When the (001) surface of Rh2Sn (space group Pnma) (16.0 Å film) is calculated with r2SCAN, the work function is 4.6 eV. When a (11$\bar{2}$0) slab of Ti$_3$AsSe$_3$ (space group P6$_3$/m, hexagonal) (d$_{slab}$ = 9.8 Å) is calculated with PBEsol, the work function is 4.4 eV. We ran HSE06 on a (1 0 1) slab of CaAu$_4$Ag$_2$ (space group I4/mmm, tetragonal) (d$_{slab}$ = 4.3 Å) (remark: doubtful) and found that its work function is 4.8 eV. When the (010) surface of Cu5Sb (space group C2/m) (5.6 Å film) is calculated with PBEsol, the work function is 4.6 eV. When a (1 0 0) slab of Pu$_2$Pd$_2$In (space group P4/mbm, tetragonal) (d$_{slab}$ = 3.7 Å) is calculated with r2SCAN (remark: not the ground state), the work function is 2.9 eV. When a (110) film of Sc$_3$GaO (~13 Å thick, indexed on the ordered crystal's axes) is calculated with LDA, the work function is 3.1 eV. We ran r2SCAN on the (110) surface of Ba8CuGa2 (space group C2/m) (10.8 Å film) and found that its work function is 2.3 eV. When a (001) film of LaIrGe$_2$ (~9 Å thick, outermost Ir replaced by Pt) is calculated with BLYP, the work function is 3.4 eV.